Computed values

crystal; symmetry; case; theory; volume [Å³ per atom]
C20Cl14N4; P-1; pressurized to 3 GPa; r²SCAN+D3(BJ); 15